{"formula": "monoclinic hafnium(IV) oxide", "sg": "P2_1/c", "case": "oxygen–titanium defect pair (O_i–Ti_Hf), charge -1, spin 1/2, about C1 symmetry, nucleus: O with 3 Hf at 2.05 to 2.10 Å, 4.43 Å from the atom with the most spin", "xc": "PBEsol on HSE06 geometries", "remark": "this charge is never the stable one; the sign means little, as η is near 1", "¹⁷O C_Q [MHz]": -0.62}
{"formula": "bilayer of α-In2Se3-type In2S3 (fourfold side up) on α-In2Se3-type In2S3 (fourfold side down) sliding from AbBcA BaCcB to AbBcA CbAaC stacking", "case": "under a vertical pressure of 1 GPa, sites lettered from the bottom, anions in capitals", "xc": "rev-vdW-DF2", "remark": "not checked against measurements; a layer's own planes slip at some shifts, so it may keep its form only by symmetry; this method probably binds layers somewhat too strongly; a change to the β form may be easier than sliding", "energy barrier for interlayer sliding [meV per unit cell]": 33.95, "lateral sliding barrier divided by the in-plane cell area [meV/Å²]": 2.590}
{"formula": "alpha-quartz SiO2", "sg": "P3221", "case": "Re on Si's site, charge 0, spin 1/2, about C2 symmetry, nucleus: Re with 4 O at 1.86 to 1.89 Å, part of the defect and with the most spin", "xc": "DFT-HSE06", "atomic spin population (Voronoi partitioning) [electrons]": 0.735, "integrated s spin density inside the atomic PAW sphere [electrons]": 0.004, "spin-up minus spin-down p occupation in the atom's PAW sphere [electrons]": 0.003, "integrated d spin density inside the atomic PAW sphere [electrons]": 0.773}
{"formula": "N on O's site near the interface of Al2O3 on Al0.25Ga0.75N(0001)", "case": "0.7 Å into the amorphous Al2O3 from interface 1, the Ga face, (0001), of Al0.25Ga0.75N against Al2O3, at a site bonded to 2 Al + 1 Ga", "xc": "TASK", "remark": "one site in one model; one charge is only metastable; the glass itself may hold the carrier; the same calculation in HSE06 missed its lab check", "defect transition level (+3/+2) above E_V of Al0.25Ga0.75N [eV]": -0.38, "defect transition level (+2/+1) above E_V of Al0.25Ga0.75N [eV]": -0.03}
{"formula": "4H-carborundum", "case": "carbon self-interstitial complexed with a vanadium-on-silicon substitution, 4H polytype, charge +1, spin 1, on the quasi-cubic site of Si, about C3v symmetry, nucleus: Si with 4 C at 1.85 to 1.90 Å, 3.21 Å from the atom with the most spin, mean of 6 alike", "xc": "r2SCAN on HSE06 geometries", "remark": "the ground state is unsure", "atomic spin population (Voronoi partitioning) [electrons]": 0.007}
{"formula": "fully H-terminated Si(111) surface dosed with a further 3.5 H atoms per nm²", "case": "recoil ejection of H from the surface, kick along the outward normal to the H atom, which has 1 H-Si bond to the surface and is outermost, 1.15 nm² cell at 0 K", "xc": "DFT-r2SCAN", "hydrogen–silicon bond length to the surface before the kick [Å]": 1.48, "pre-kick Bader charge of the kicked H [e]": -0.61}
{"formula": "polar orthorhombic (Pca21) HfO2 with N on 1.56% of the anion sites and F on 1.56% of the anion sites", "case": "stress-free, Hf32O62NF cell, uniform polarization reversal through the tetragonal structure", "xc": "DFT-r2SCAN", "remark": "not checked against measurements", "transition-state energy for polarization switching, relative to the initial polar state [meV per formula unit]": 86.0, "total energy change on polarization reversal with the dopant configuration frozen [meV per formula unit]": 2.1, "P_s along c (ΔP/2) [μC/cm2]": 50.6}
{"formula": "SiO2 on Si(001), model 2", "case": "Si dangling bond (backed by three Si, a centre of the Pb family) with added H near the interface, 1.1 Å into the Si from interface 1", "xc": "HISS", "remark": "one site in one model; a lower structure may be missing; the same calculation in HSE06 missed its lab check", "passivation energy relative to H2 molecules (negative if exothermic) with the Fermi level at Si midgap [eV]": -1.15}
{"formula": "beta-Si3N4", "sg": "P63/m", "case": "C on Si's site next to Ti on Si's site, charge -3, spin 1/2, about C1 symmetry, nucleus: N with 1 C at 1.43 Å, 1 Si at 1.70 Å and 1 Ti at 1.91 Å, 1.91 Å from the atom with the most spin", "xc": "DD-PBE0 on HSE06 geometries", "isotropic ¹⁴N hfcc [MHz]": -5.56, "axial part b of the ¹⁴N hyperfine interaction (A∥ = a_iso + 2b) [MHz]": -0.68, "¹⁴N quadrupole coupling constant e²qQ/h [MHz]": 2.76, "atomic spin population (Voronoi partitioning) [electrons]": -0.008}
{"formula": "Ru2Al3", "sg": "I4/mmm", "case": "Ir migration by the vacancy mechanism, on Ru's site, paired with a vacancy of Ru", "xc": "DFT-r2SCAN", "remark": "this method missed its lab check", "activation energy of diffusion at a fixed vacancy concentration [eV]": 3.47}
{"formula": "α-aluminum(III) oxide", "sg": "R-3c", "case": "nitrogen–hafnium defect pair (N_O–Hf_Al), in its lowest form at each charge", "xc": "DD-r2SCAN", "remark": "the supercell may bias an open shell's anisotropy; not checked against measurements", "min eig(P_ij), elastic dipole tensor, q = +1, E_F − E_VBM = 0 (positive for expansion) [eV]": 16.9, "middle eigenvalue of the elastic dipole tensor, charge state +1, E_F at the valence band maximum (positive for lattice expansion) [eV]": 21.0, "largest eigenvalue of the defect force-dipole tensor at charge +1, with the Fermi level at the valence band edge (positive when the defect expands the lattice) [eV]": 25.5}
{"formula": "aluminium antimonide", "sg": "F-43m", "case": "Si_Al at the Al core of the 30° Shockley partial dislocation, Burgers vector 1/6⟨112⟩, line along ⟨110⟩, glide plane (111), core structure: glide set, with its core atoms paired along the line, one defect per 17.5 Å of line", "xc": "dielectric-dependent r2SCAN hybrid on r2SCAN geometries", "remark": "the same calculation in r2SCAN missed its lab check in Si; includes the potential of a charged line, which depends on the cell", "defect–dislocation interaction energy at defect charge q = +1, with attraction counted as positive [eV]": 0.88}
{"formula": "gas-phase dissociation MgCp(OtBu) → MgCp + OtBu", "xc": "ωB97M-V//ωB97X-D3(BJ)", "remark": "not checked against measurements", "energy required to break the bond at T = 0 K [eV]": 4.21}
{"formula": "β-Ga2O3", "sg": "C2/m", "case": "Fe on Ga's site next to Li on Ga's site, charge -2, spin 5/2, on the Ga site with 6 O at a mean 2.00 Å and the Ga site with 6 O at a mean 2.00 Å, about C1 symmetry, nucleus: O with 2 Ga at 1.82 to 1.84 Å and 1 Fe at 1.99 Å, 1.99 Å from the atom with the most spin", "xc": "PBEsol on HSE06 geometries", "¹⁷O A_iso [MHz]": -17.1, "electron–nuclear dipolar coupling constant T for ¹⁷O (A∥ = A_iso + 2T) [MHz]": -1.62, "¹⁷O C_Q [MHz]": 5.67, "atomic spin population (Voronoi partitioning) [electrons]": 0.121}
{"formula": "clean Si(001)-2×1, with its top two layers of Ge", "case": "neutral S atom on Si's site, 2.36 nm² cell", "xc": "rev-vdW-DF2//r2SCAN+rVV10", "remark": "r2SCAN+rVV10 missed its lab check; includes a rearrangement of the surface; may include the trapping of the dopant's carrier", "segregation energy from the ninth to the fourth atomic layer (under a dimer row), negative if favourable [eV]": -1.27}
{"formula": "gaseous GeEt2Cl2", "case": "name: dichlorodiethylgermane", "xc": "G0W0@ωB97X-D3(BJ)//ωB97X-D3(BJ)", "binding energy of occupied level 7 counted down from the HOMO, degenerate levels counted once [eV]": 13.4, "binding energy of occupied level 8 counted down from the HOMO, degenerate levels counted once [eV]": 13.5, "binding energy of occupied level 9 counted down from the HOMO, degenerate levels counted once [eV]": 13.9, "binding energy of occupied level 10 counted down from the HOMO, degenerate levels counted once [eV]": 14.5, "binding energy of occupied level 11 counted down from the HOMO, degenerate levels counted once [eV]": 15.3, "binding energy of occupied level 12 counted down from the HOMO, degenerate levels counted once [eV]": 15.8}
{"formula": "ordered Ga0.875Al0.125As", "sg": "F-43m", "case": "phosphorus-on-arsenic substitution, an ordered alloy, on the 16e site with 1 Al + 3 Ga neighbours at a mean 2.45 Å, with the pure elements as reservoirs", "xc": "rev-vdW-DF2 with HSE06 band edges", "remark": "not checked against measurements", "defect formation enthalpy with the Fermi energy at midgap [eV]": -0.18, "preferred defect charge q with the electron chemical potential at mid-gap [e]": 0.00}
{"formula": "an extra F atom in amorphous TaN", "case": "in one cell, at the most stable site, with nearby atoms Ta 2.23, Ta 2.31, Ta 2.33 Å away, without zero-point energy", "xc": "RPBE on rescaled r2SCAN geometries", "remark": "not checked against measurements; a most stable site has a host atom moved to another place, and a lower one may have been missed; a learned potential made the glass", "incorporation energy per atom at the most stable site (F2 gas reference) [eV]": -3.35}
{"formula": "the reaction SiHI2* → SiI2* + H* on Ru/Si-terminated CsCl-type RuSi(110) precovered with 14.4 F per nm²", "case": "0.97 nm² cell", "xc": "rev-vdW-DF2", "remark": "this method missed its lab check on clean surfaces' barriers; the layer has a lower arrangement that the search missed; the surface itself rearranges; the layer rearranges into a lower form than its reference; the search may have missed a lower arrangement of the layer; may include a further rebuilding of the surface; the layer is metastable; only an estimate, as no saddle converged", "transition-state destabilization relative to the clean surface, both energies referenced to the gas (positive = less stable) [eV]": 1.95}
{"formula": "interstitially incorporated Hf in amorphous Ni50Zr50", "case": "relaxed from the largest voids, mean over sites", "xc": "RPBE on r2SCAN geometries", "remark": "not checked against measurements; a learned potential made the glass; other atoms move most in some hops", "transition-state solution energy for the easiest hop, relative to bulk hafnium [eV]": 1.41}
{"formula": "niobium(III) nitride", "sg": "P-6m2", "case": "zinc diffusion via vacancies, on N's site, paired with a vacancy of N", "xc": "PBEsol on r2SCAN geometries", "remark": "not checked against measurements", "solute–vacancy binding enthalpy at 0 K (positive when the pair is bound) [eV]": 0.58}
{"formula": "ordered Mg0.125Zn0.875Se", "sg": "F-43m", "case": "hafnium-on-magnesium substitution, an ordered alloy", "xc": "r2SCAN with HSE06 band edges + a polaron self-interaction correction", "remark": "spin-orbit coupling matters here, and is left out; less sure for a partly filled d or f shell; the host's gap may be too narrow", "double donor level (+2/+1) above E_v [eV]": 1.78, "double donor level (+2/+1) below E_c [eV]": 0.72}
{"formula": "vacancy-compensated Mg-doped ZrO2 in the antipolar Pbca structure, 6.25% Mg on cation sites, 3.12% V_O on O sites", "case": "clamped to the polar phase's (111) plane at 0% biaxial strain, in its own lowest orientation, one quasi-random Zr30Mg2O62 cell", "xc": "DFT-r2SCAN", "remark": "not checked against measurements", "ΔE vs. polar Pca21 film [meV per formula unit]": -2.5}
{"formula": "N2 adsorbed on Ru(0001) precovered with 9.8 O per nm²", "case": "1.02 nm² cell", "xc": "r2SCAN+rVV10//rev-vdW-DF2", "remark": "the same calculation in rev-vdW-DF2 missed its lab check on clean surfaces", "adsorption energy E_ads (negative = bound) [eV]": -0.71, "coverage-induced change in adsorption energy from the clean surface (positive if weaker) [eV]": 0.13}
{"formula": "PF2O* → PFO* + F* on Co(0001)", "xc": "rev-vdW-DF2", "remark": "not checked against measurements", "energy of reaction with all species adsorbed separately [eV]": 0.30}
{"formula": "In-Ga-Zn oxide (amorphous, 1:4:1 metal atomic ratio)", "case": "O atom (bonded to 3 Ga; 3.02 Å from the defect) at an O vacancy holding two H (charge 0; as two H on metals; the missing O was bonded to 1 In, 1 Ga and 1 Zn; nearest metals Zn at 2.1 Å, Ga at 2.2 Å, In at 2.6 Å, Ga at 2.8 Å and Zn at 3.1 Å)", "xc": "LAK on r2SCAN geometries", "remark": "such values missed their lab check; a learned potential made the glass", "oxygen-17 quadrupolar coupling C_Q [MHz]": 3.68}
{"formula": "O vacancy occupied by one H in amorphous indium–gallium–tin–zinc oxide with In:Ga:Sn:Zn = 2:1:1:2", "case": "mean over sites", "xc": "HSE06 (relaxed in HSE06)", "remark": "a learned potential made the glass; not checked against measurements; in r2SCAN it would probably ionise first at some sites", "minimum barrier for a single hop converting M–H to hydroxyl, q = +1 [eV]": 1.31}
{"formula": "B1 magnesium monoxide", "case": "nitrogen–gallium defect pair (N_O–Ga_Mg), in its lowest form at each charge", "xc": "DD-r2SCAN", "remark": "not checked against measurements", "algebraically smallest eigenvalue of P_ij, the elastic dipole tensor, in the 0 charge state (positive if the crystal expands) [eV]": 0.7, "second-largest principal component of the elastic dipole tensor for charge state 0 (positive if the defect expands the lattice) [eV]": 2.6, "maximum eigenvalue of the elastic dipole tensor P_ij for q = 0 (positive = expansive) [eV]": 2.6}
{"formula": "amorphous gallium zinc oxide with an atomic Ga:Zn ratio of 5:1", "case": "Ga atom (bonded to 5 O; 3.94 Å from the defect) at an O vacancy with one H 3.9 Å away (charge -1; as H on metal; the missing O was bonded to 2 Ga and 2 Zn; the metals nearest to the vacant site are Ga at 1.4 Å, Ga at 1.7 Å, Ga at 2.1 Å, Ga at 3.0 Å and Ga at 3.6 Å)", "xc": "DFT-r2SCAN", "remark": "not checked against measurements; a learned potential made the glass; metals trap two of the electrons; without the cell's charged background, about 0.2 eV higher per unit of positive charge; with the core hole its sign may differ", "Ga 1s binding energy shift without final-state effects, relative to the Ga average in the defect-free film [eV]": -0.15, "initial-state gallium 1s core-electron binding energy minus that of the same atom without the defect [eV]": -0.01}
{"formula": "gaseous BH(tBu)2", "case": "name: bis(tert-butyl)borane", "xc": "binary-encounter-Bethe (BEB) theory on G0W0 levels//ωB97X-D3(BJ)", "remark": "not checked against measurements", "total electron impact ionisation cross-section at 10 eV [Å²]": 0.00971, "total electron impact ionisation cross-section at 12 eV [Å²]": 0.502, "total electron impact ionisation cross-section at 15 eV [Å²]": 3.03, "total electron impact ionisation cross-section at 20 eV [Å²]": 9.19, "total electron impact ionisation cross-section at 30 eV [Å²]": 18.1, "total electron impact ionisation cross-section at 50 eV [Å²]": 25.0}
{"formula": "clean NiSi(010) (Pnma setting, b the shortest axis)", "case": "C atom (bonded to 3 C) of intact adsorbed Ru(EtCp)2, coverage 0.44 per nm²", "xc": "r2SCAN+rVV10", "remark": "the thin slab distorts; the surface is metastable, as it has a lower form; partly dissociated, with a bond stretched by over 18%", "shortest C–C bond [Å]": 1.37, "longest C–C bond [Å]": 1.49, "height relative to the topmost heavy atom of the surface before adsorption [Å]": 2.8}
{"formula": "wurtzite gallium mononitride", "case": "iron–arsenic defect pair (Fe_Ga–As_N), charge 0, spin 5/2, about C3v symmetry, nucleus: Ga with 4 N at 1.94 to 1.97 Å, 4.71 Å from the atom with the most spin", "xc": "r2SCAN on HSE06 geometries", "remark": "the isotropic part lacks core polarization; in a test radical the isotropic part was over 25% off the all-electron value", "gallium-69 contact hyperfine constant [MHz]": 6.42, "anisotropic part (A∥ − a_iso)/2 of the ⁶⁹Ga hyperfine interaction [MHz]": 0.63}